First-principles data

1. wurtzite ZnO [P63mc], vacancy of O next to interstitial H, net spin 0 μB at charge +3 and 1 μB at charge +2, in a metastable form at charge +2: DFT-HSE06 (remark: one charge is never the lowest (negative U); the pair isn't bound at some charges; such barriers missed their lab check, and real ones can be far lower) classical capture barrier from the configuration-coordinate curves (hole capture at charge +2) 0.08 eV
2. AlN(10-10), with one NH2 on each top Al and one H on each top N, after adsorbing 6.5 HF per nm², surface area of 0.93 nm² per cell: r2SCAN+rVV10 (remark: from a provisional projection) mean F-Al ICOHP (added F bonded to 1 Al) -7.46 eV, mean F-Al bond order ICOBI (added F bonded to 1 Al) 0.58
3. gaseous MoCl4(NH2), name: amidotetrachloromolybdenum: ωB97M-V without VV10//ωB97X-D3(BJ) (remark: not checked against measurements) mean static electronic polarizability 17.8 Å³
4. amorphous HfO2 on amorphous In2O3, In atom (bonded to 4 O at 2.06 to 2.31 Å and 1 N at 2.13 Å; bonded to the added N; 2.4 Å into the amorphous In2O3 from the interface) at an O vacancy with added NH (charge +2; 1.3 Å into the amorphous In2O3 from the interface) in a stack: r2SCAN ΔSCF on HSE06 geometries (remark: atoms' shifts narrowly missed their lab check; one small model of the interface; includes a wider rearrangement of the stack) core-level In 3d binding-energy shift (relative to the same atom without the defect) 0.20 eV
5. amorphous InZnO_x (In/Zn = 1/5), Zn atom (bonded to 4 O at 1.90 to 2.01 Å), no defects, quench #2: LAK on r2SCAN geometries (remark: such values missed their lab check; a learned potential made the glass) quadrupole coupling C_Q of ⁶⁷Zn -22.4 MHz
6. a-InGaZnO₄ cooled at a rate of 3 × 10¹² K/s, 24 In atoms, no defects, quench #8: LAK on r2SCAN geometries (remark: such values missed their lab check, which had only other elements; a learned potential made the glass) mean size of the quadrupole coupling C_Q of ¹¹⁵In (over all) 225 MHz, mean size of the quadrupole coupling C_Q of ¹¹⁵In (over the 9 bonded to 5 O) 227 MHz, mean size of the quadrupole coupling C_Q of ¹¹⁵In (over the 15 bonded to 6 O) 224 MHz
7. gaseous MnBr(CO), name: bromo(carbonyl)manganese: PBE0-D3(BJ)//ωB97X-D3(BJ) (remark: not checked against measurements; the ion may have a lower form) adiabatic electron affinity 1.28 eV, anion vertical detachment energy 1.59 eV
8. acac(ads) + NH₃(ads) → Hacac(ads) + NH₂(ads) on Ru(101̄5), Hacac: acetylacetone (enol), acac: acetylacetonate: harmonic transition-state theory on optB88-vdW//rev-vdW-DF2 (remark: the same calculation in rev-vdW-DF2 missed its lab check on barriers) log10 of the forward rate constant in s⁻¹ (200 °C, per site at unit coverages) 3.9, log10 of the forward rate constant in s⁻¹ (300 °C, per site at unit coverages) 5.3, log10 of the forward rate constant in s⁻¹ (400 °C, per site at unit coverages) 6.4, log10 of the backward rate constant in s⁻¹ (300 °C, per site at unit coverages) 6.9